Q: What does r²SCAN+rVV10 give for the reaction Mo(C6H6)2 → C12H11Mo* + H* (by C-H scission) at a full inhibitor layer of butanethiol (bound by BuSH → C4H9* + S* + ½ H2; 2.7 per nm²) on bare tungsten(110) (surface cell area 1.48 nm²) (remark: not checked against measurements; a structure isn't fully relaxed; the inhibitors move aside, over an unknown barrier)?
A: The reaction energy (from the separated reactants to the adsorbed products) is -0.11 eV.